OsTe2Cl12 (P-1) / r2SCAN+rVV10 / EFG tensor eigenvalue Vzz for Te: -26.0 ×10²¹ V/m² / asymmetry parameter of the electric field gradient at Te: 0.12
HfNb2AlC2 (P6_3/mmc) / r2SCAN / EFG tensor eigenvalue Vzz for C: 0.12 ×10²¹ V/m² / asymmetry parameter of the electric field gradient at C: 0.00
ordered Y3In0.5Al0.5 (P4/mmm) / r2SCAN / EFG tensor eigenvalue Vzz for In: 0.93 ×10²¹ V/m² / asymmetry parameter of the electric field gradient at In: 0.00 / magnitude of CQ(In): 17.3 MHz / maximum indium nuclear quadrupole resonance (NQR) frequency: 2.88 MHz / EFG tensor eigenvalue Vzz for Al: -0.19 ×10²¹ V/m² / asymmetry parameter of the electric field gradient at Al: 0.00
NiPdSe2 (P-1) / r2SCAN / EFG tensor eigenvalue Vzz for Ni: -2.54 ×10²¹ V/m² / asymmetry parameter of the electric field gradient at Ni: 0.67 / magnitude of CQ(Ni): 9.94 MHz / maximum nickel nuclear quadrupole resonance (NQR) frequency: 5.33 MHz
NH4In(C2O4)2·2H2O (P6_222) / r2SCAN+rVV10 / EFG tensor eigenvalue Vzz for N: -0.27 ×10²¹ V/m² / asymmetry parameter of the electric field gradient at N: 0.26 / magnitude of CQ(N): 0.132 MHz / maximum nitrogen nuclear quadrupole resonance (NQR) frequency: 0.108 MHz / EFG tensor eigenvalue Vzz for In: -5.25 ×10²¹ V/m² / asymmetry parameter of the electric field gradient at In: 0.49
YFe2Co9 (P4/mbm) / r2SCAN / EFG tensor eigenvalue Vzz for Y: -2.79 ×10²¹ V/m² / asymmetry parameter of the electric field gradient at Y: 0.00 / EFG tensor eigenvalue Vzz for Fe: 2.90 ×10²¹ V/m² / asymmetry parameter of the electric field gradient at Fe: 0.47
LiTl2CuCl4 (Fddd) / r2SCAN+rVV10 / EFG tensor eigenvalue Vzz for Li: -0.022 ×10²¹ V/m² / asymmetry parameter of the electric field gradient at Li: 0.78 / magnitude of CQ(Li): 0.022 MHz / maximum lithium nuclear quadrupole resonance (NQR) frequency: 0.012 MHz / EFG tensor eigenvalue Vzz for Tl: -3.42 ×10²¹ V/m² / asymmetry parameter of the electric field gradient at Tl: 0.56
Mg5Rh2Ir (I4/mmm) / r2SCAN / EFG tensor eigenvalue Vzz for Rh: 4.89 ×10²¹ V/m² / asymmetry parameter of the electric field gradient at Rh: 0.23